crystal & space group & case & theory & heat of formation [eV/atom] \\
\hline
Sr3MgGeP4 & P2_12_12_1, no. 19 & - & r2SCAN & -1.00 \\
Al2HfSe5 & C2/m, no. 12 & - & r2SCAN+rVV10 & -1.16 \\
BaLa5Ir3 & P3m1 & - & r2SCAN & -0.62 \\
WO3(N2O4) & Imm2, no. 44 & - & r2SCAN+rVV10 & -0.92 \\
Ru7C & P-3m1, no. 164 & - & r2SCAN & 0.15 \\
LaZr3N5 & Cmcm, no. 63 & - & r2SCAN & -1.83 \\
Ba2ZnZrS5 & Pnma, no. 62 & - & r2SCAN & -1.89 \\
Nd2Tb4O8(O2) & C2/m, no. 12 & - & r2SCAN & -3.50 \\
Y3CuO5 & P2_1/m, no. 11 & - & r2SCAN & -3.22 \\
Bi2Sb & R-3m & - & r2SCAN+rVV10 & 0.03 \\
Al5N4 & P63mc & - & r2SCAN & -1.30 \\
SrMnVO5 & C2/c, no. 15 & - & r2SCAN+U & -2.64 \\
CuNbCO5 & C2/m, no. 12 & spin polarization neglected & r2SCAN+rVV10 & -1.81 \\
Bi2SO5 & P-1, no. 2 & - & r2SCAN+rVV10 & -1.46 \\
Ti2VN4 & Fd-3m, no. 227 & - & r2SCAN & -1.35 \\
MgWAg2 & P2/m & - & r2SCAN & -0.05 \\
CuTiO2(TeO3) & P21/c & - & r2SCAN+rVV10 & -1.85 \\
Lu2NiO5 & Cmcm & - & r2SCAN+U & -2.62 \\
Li2MnSiO4(O2) & P2_1/m, no. 11 & - & HSE06 & -1.98 \\
ScSnSbS5 & C2/m, no. 12 & - & r2SCAN+rVV10 & -0.94 \\
YPaO4 & P4/mmm, no. 123 & - & r2SCAN & -4.02 \\
KCr3O8 & P2_1/c, no. 14 & - & r2SCAN+U & -1.91 \\
Ag2CdSnTe2Se2 & Fmm2, no. 42 & - & HSEsol & -0.34 \\
Ag2S2O5 & P1, no. 1 & - & r2SCAN+rVV10 & -0.97 \\
Hf5NbC6 & C2/m, no. 12 & - & r2SCAN & -1.03 \\
WSb2F & P1 & - & r2SCAN+rVV10 & -0.79 \\
CuGa2RhS5 & Cm, no. 8 & - & r2SCAN+rVV10 & -0.73 \\
Mg2MnAl2V3O2(PO4)4(OH)F & P1, no. 1 & - & r2SCAN+U & -2.56 \\
ordered Sc0.75Ga0.25N & Pmn2_1, no. 31 & - & r2SCAN & -1.77 \\
NiAlGe2 & R-3m & - & r2SCAN & -0.29 \\
In2GeS5 & P6_3/mmc, no. 194 & - & r2SCAN+rVV10 & -0.48 \\
Sn3NbTe5 & P1, no. 1 & - & r2SCAN+rVV10 & -0.32 \\